Simulation summary

formula	space group	system	theory	(1+/0) charge transition level above the VBM [eV]	(1+/0) charge transition level below the CBM [eV]
MgGa2Se2S2	R-3m	aluminum on the magnesium site (AlMg)	hybrid DFT (HSE06)	2.35	0.03